Calculated properties

We ran WC on neutral Ag on the Cu site (AgCu) (next to 6 Ag and 5 Cu) in Ag3Cu4 (No. 1) (35-atom host supercell, Cu-rich regime) (remark: doubtful: it includes the strain energy of another functional's geometry) and found that its E_f is -0.19 eV.

When Ca2CdCuO4 (No. 65) is calculated with MACE-MPA-0 (machine-learned potential), the alloy formation enthalpy from the P4/mmm parent compounds CaCuO2 and CaCdO2 is 6.230 meV atom⁻¹.

When a neutral Ti vacancy defect (VTi) in Hf5N6Ti (No. 187) (periodic cell with 48 atoms) is calculated with DFT-r2SCAN, the density of states N(E) averaged over approximately EF ± 0.4 eV is 0.251 states/eV per atom.

When Co3NiCu4 (P3m1) is calculated with PET-OMat-S (machine-learned potential), the ΔEf is 0.10 eV atom⁻¹.

We ran DFT-r2SCAN on SbSe8V4 (No. 216) and found that its net spin moment is 0.59 μ_B/atom.

When O5TiW (010) (No. 8) (7.6 Å thick) is calculated with DFT-HSE06, the average nearest-neighbor distance is 1.754 angstrom, the film thickness (nucleus to nucleus) is 6.454 angstrom and the shortest nearest-neighbor distance is 1.671 angstrom.

We ran DFT-r2SCAN on a neutral Mg vacancy defect (VMg) (12-fold site) in CuMg3Sc4 (No. 123) (pure-element reservoirs, 32-atom supercell) and found that its E_f is 1.92 eV.

When a neutral Ag vacancy defect (VAg) in AgKSe (No. 129) (pure-element reservoirs, 24-atom supercell) is calculated with DFT-HSE06 (remark: doubtful: it includes the strain energy of another functional's geometry), the E_f is 1.19 eV.

We ran DFT-HSE06 on AsFrLi2 (010) (No. 59) (17.6 Å thick) and found that its ionisation energy is 2.88 eV.

When ScTi3 (No. 194) is calculated with DFT-r2SCAN, the lattice parameter along the a axis is 6.079 angstrom and the c is 4.709 angstrom.

We ran HISS+SOC on MoSi6Zr2 (001) (No. 21) (13.4 Å thick) and found that its density of states N(E) averaged over approximately EF ± 0.2 eV is 0.262 states/eV per atom.

We ran DFT-PBEsol on a neutral As vacancy defect (VAs) (site 5 of 6) in AlAs2Ga (No. 156) (periodic cell with 48 atoms) (remark: doubtful: the moment doesn't fit the electron count, so bands are partly filled on this k-mesh) and found that its net spin magnetisation per cell is 0.777 Bohr magnetons and its maximum local spin moment is 0.056 Bohr magnetons.